β-Ga2O3, carbon–zinc complex (C(O)–Zn(Ga)), charge 0, spin 1/2, on the Ga site with 4 O at a mean 1.84 Å and the O site with 3 Ga at a mean 1.87 Å, about C1 symmetry, nucleus: Ga with 3 O at 1.84 to 1.88 Å and 1 C at 1.99 Å, 1.99 Å from the atom with the most spin by PBEsol on HSE06 geometries → ⁶⁹Ga quadrupolar coupling constant CQ -31.4 MHz, net spin within the atom's Voronoi cell 0.021 electrons
wurtzite GaN (space group P63mc), W on Ga's site, charge +2, spin 1/2, about Cs symmetry, nucleus: Ga with 4 N at 1.92 to 2.03 Å, 3.27 Å from the atom with the most spin, mean of 2 alike by r2SCAN on HSE06 geometries → ⁶⁹Ga quadrupolar coupling constant CQ 28.1 MHz, net spin within the atom's Voronoi cell 0.007 electrons